Calculated properties

DFT-r2SCAN run on AcScPuO6 [P-31c] finished: V/N = 16 Å3/atom
DFT-r2SCAN run on CrFeAs4 [P2/m] finished: average volume of chromium atoms by Bader partitioning = 10.9 Å^3, average volume of iron atoms by Bader partitioning = 10.9 Å^3, average volume of arsenic atoms by Bader partitioning = 19.2 Å^3
DFT-r2SCAN run on monoclinic Co2FePt8 [C2/m] finished: formation energy = -0.2 eV/atom
DFT-r2SCAN run on monoclinic K2O2STi [C2/c] finished: 3p orbital population per K atom (occupied states) = 6.0, centre of gravity of the occupied K 3p states with respect to the top of the valence band = -12.81 eV, 3d orbital population per Ti atom (occupied states) = 2.2, centre of gravity of the occupied Ti 3d states with respect to the top of the valence band = -2.90 eV, 2p orbital population per O atom (occupied states) = 5.0, centre of gravity of the occupied O 2p states with respect to the top of the valence band = -2.55 eV
r2SCAN+U run on rhombohedral CeI6K2Rb [R3] finished: E above hull = 29 meV atom⁻¹, crystallographic density Dx = 3.45 g/cm3
DFT-r2SCAN run on tetragonal B2InRu5Y2 [P4/mbm] finished: spectral extent of optical hyperbolicity = 0.00 eV, mean ε2 over 800–2500 nm (interband only, no Drude term) = 38
r2SCAN+rVV10 run on cubic sodium nitride [Pm-3m] finished: bulk elastic modulus = 24 GPa
DFT-r2SCAN run on tetragonal Ga3MgSn4Sr2 [P-4m2] finished: reflectivity at 450 nm = 61 %, reflectivity at 550 nm = 62 %, reflectivity at 633 nm = 57 %, reflectivity at 650 nm = 56 %